[PET-OMat-S (machine-learned potential)] ordered MgS0.8Se0.2 [I4/mmm, no. 139]: lowest Γ-point phonon frequency excluding acoustic modes (imaginary reported as negative) = 78.16 cm⁻¹